## reduced-density amorphous InGaZnO4 (ρ = 5.24 g cm⁻³), Ga atom (bonded to 4 O at 1.80 to 1.87 Å), melt-quench model no. 3, without defects
DFT (r2SCAN) results
remark: such values missed their lab check; a learned potential made the glass
C_Q (e²qQ/h) of ⁷¹Ga: -15.4 MHz
η_Q: 0.89